Calculated properties

When MgBi₂ (#12) is calculated with r²SCAN+rVV10, the Fermi-level DOS including spin-orbit effects is 0.36 per eV per atom.
When KSbPo2 (C2/c) is calculated with r²SCAN+rVV10, the electron mass 10° off the a-axis is 0.18 m0, the electron effective mass along b is 0.35 m0 and the electron m* at 10° relative to the a–b plane normal is 1.9 m0.
When SrLuCuSeS₂ (#63) is calculated with r2SCAN meta-GGA, the principal EFG component V_zz at the Sr site is 2.59 ×10²¹ V/m², the η of the EFG at Sr is 0.71, the magnitude of C_Q(Sr) is 19.1 MHz, the Sr NQR frequency ν_NQR (highest line) is 3.05 MHz, the principal EFG component V_zz at the Lu site is 5.06 ×10²¹ V/m² and the η of the EFG at Lu is 0.89.
We ran r²SCAN+rVV10 on C8H11ClCuN2O3S (P-1) and found that its magnetic moment is 0.04 Bohr magnetons per atom.
When HfZrO (#156) is calculated with r2SCAN meta-GGA, the interband imaginary permittivity ε″ at 0.5 eV is 16, the interband imaginary permittivity ε″ at 0.75 eV is 15, the interband imaginary permittivity ε″ at 1 eV is 18, the interband imaginary permittivity ε″ at 1.25 eV is 17, the interband imaginary permittivity ε″ at 1.5 eV is 18 and the interband imaginary permittivity ε″ at 2 eV is 16.
When FrAgPaSe₃ (#63) is calculated with r²SCAN+rVV10, the mean atoms-in-molecules (AIM) charge on Fr is 0.81 e, the mean atoms-in-molecules (AIM) charge on Ag is 0.17 e, the mean atoms-in-molecules (AIM) charge on Pa is 2.09 e and the mean atoms-in-molecules (AIM) charge on Se is -1.02 e.
We ran r²SCAN+rVV10 shifted to the HSE06 gap on NH₄BAsO₄F (#9) and found that its RI at 589 nm (along b) is 1.59, its refractive index at 589 nm for light polarized at 12° to a is 1.59 and its refractive index (589 nm, 11° from c) is 1.62.
When CaAuIn₅ (#123) is calculated with r2SCAN meta-GGA, the Au 5d orbital occupancy per atom is 9.5, the E_F-referenced center of mass of the occupied Au 5d partial DOS is -5.48 eV, the In 5s orbital occupancy per atom is 1.3, the E_F-referenced center of mass of the occupied In 5s partial DOS is -5.40 eV, the In 5p orbital occupancy per atom is 2.1 and the E_F-referenced center of mass of the occupied In 5p partial DOS is -3.28 eV.
When TiFe₂P₂ (#164) is calculated with r2SCAN meta-GGA, the volume scaling exponent of the magnetic moment is 2.74 and the bulk modulus is 119 GPa.
When Li4Tm3YSe8 (R-3m) is calculated with r2SCAN meta-GGA, the ΔH_f is -1.96 eV per atom.
We ran r2SCAN meta-GGA on Ca₂ZnAl₆ (#12) and found that its interband imaginary permittivity ε″ at 0.5 eV is 83, its interband imaginary permittivity ε″ at 0.75 eV is 59, its interband imaginary permittivity ε″ at 1 eV is 47, its interband imaginary permittivity ε″ at 1.25 eV is 42, its interband imaginary permittivity ε″ at 1.5 eV is 36 and its interband imaginary permittivity ε″ at 2 eV is 31.
When Ag₄Ni₂F₉ (#15) is calculated with r²SCAN+U, the g(E_F) is 0.47 per eV per atom.
When lutetium oxycarbonate (#42) is calculated with r2SCAN meta-GGA, the E(VB) − E(VB−1) is 0.50 eV.
We ran r2SCAN meta-GGA on Sc₆SiAs₂Te₃ (#12) and found that its g(E_F) is 0.40 per eV per atom.
When HfZnGa (C2/m) is calculated with r2SCAN meta-GGA, the first-neighbor distance r(Zn–Ga) is 2.44 Å and the first-neighbor distance r(Hf–Ga) is 2.83 Å.
We ran r2SCAN meta-GGA on Y₃RhIr₂ZnIn₂ (#38) and found that its hyperbolic bandwidth is 0.00 eV and its mean imaginary part of the interband dielectric function from 800 to 2500 nm is 47.
We ran r²SCAN+rVV10 on CdThBr6 (R-3) and found that its energy above the convex hull is 68 meV atom⁻¹, its cohesive energy of the solid is 3.63 eV per atom, its volumetric mass density is 5.28 g cm⁻³ and its spin-orbit-corrected formation energy per atom is -1.558 eV per atom.
We ran r²SCAN+rVV10 on BaLaPd₂Sb₂ (#164) and found that its reflectivity at 450 nm is 30 %, its reflectivity at 550 nm is 37 %, its reflectivity at 633 nm is 47 % and its reflectivity at 650 nm is 47 %.
When KNBr (#12) is calculated with r²SCAN+rVV10, the volume is 30.8 A^3/atom.
We ran HSE06 hybrid DFT on Ca3Ta3VN8 (R-3m) and found that its calculated electronic band gap is 0.00 eV.
We ran r2SCAN meta-GGA on TlCr₅S₈ (#12) and found that its Tl 6s orbital occupancy per atom is 1.9, its DOS-weighted average of E − E_VBM over occupied Tl 6s states is -4.79 eV, its Tl 6p orbital occupancy per atom is 0.9, its Cr 3d orbital occupancy per atom is 4.7, its DOS-weighted average of E − E_VBM over occupied Cr 3d states is -2.38 eV and its S 3p orbital occupancy per atom is 4.7.
We ran r²SCAN+rVV10 on EuPb₂P₂ (#166) and found that its magnetic moment is 1.40 Bohr magnetons per atom.
We ran r²SCAN+rVV10 on BaIn2As2 (P21/m) and found that its C11 is 68.1 GPa, its C12 is 36.8 GPa, its C13 is 24.2 GPa, its C22 is 93.0 GPa, its C23 is 13.6 GPa and its C33 is 85.8 GPa.
When C₁₄H₈Mn₂N₂O₁₀ (#14) is calculated with r²SCAN+rVV10, the average spin moment per Mn atom including induced moments is 5 Bohr magnetons.
We ran r2SCAN meta-GGA on Sr₆AgAu₂N (#14) and found that its mean atoms-in-molecules (AIM) charge on Sr is 1.27 e, its mean atoms-in-molecules (AIM) charge on Ag is -1.56 e, its mean atoms-in-molecules (AIM) charge on Au is -1.98 e and its mean atoms-in-molecules (AIM) charge on N is -2.07 e.
When Ti₂NbGa (#63) is calculated with r2SCAN meta-GGA, the abs. cross section per particle volume (small sphere in water, 400–700 nm) is 12 μm²/μm³ and the abs. cross section per particle volume (small sphere in water, 700–1350 nm) is 4.9 μm²/μm³.
When Co₃Pt₄Cu (#123) is calculated with r2SCAN meta-GGA, the Fermi-level DOS including spin-orbit effects is 0.65 per eV per atom and the SOC-corrected cohesive energy is 4.94 eV per atom.
When Ba₂PaWO₆ (#225) is calculated with r²SCAN+U, the maximum local spin magnetic moment μ_spin within a sphere is 1.40 Bohr magnetons.
When C₂₈H₂₆N₄O₆ (#2) is calculated with r²SCAN+rVV10, the hole effective mass along [100] is 1.3 m0.
When MoFe₂B (#63) is calculated with r2SCAN meta-GGA, the mean atoms-in-molecules (AIM) charge on Mo is 0.63 e, the mean atoms-in-molecules (AIM) charge on Fe is 0.12 e and the mean atoms-in-molecules (AIM) charge on B is -0.88 e.
When TmNpO₄ (#166) is calculated with r2SCAN meta-GGA, the electron effective mass for density of states calculations is 7.4 m0, the effective conduction band density of states (300 K) is 5.1e+20 cm^-3, the energy distance to the next-lowest conduction band with the same spin orientation is 0.09 eV, the energy separation to the opposite-spin conduction band minimum is 0.73 eV, the effective mass (holes) is 2.4 m0 and the density-of-states mass m_d* for holes is 1.5 m0.
When Sc₂Zr (#12) is calculated with r2SCAN meta-GGA, the volume is 24.2 A^3/atom.